Calculated properties

Ni substituting for Sc at the Σ5 (210)[001] symmetric tilt grain boundary in L1_2-Al₃Sc, 1 solute atom per 1.12 nm² by r²SCAN (remark: not checked against measurements; the solute relaxes over 1 Å off that site) => E_seg at the most stable segregation site, relative to a substitutional site in bulk Al₃Sc (negative if bound) -1.21 eV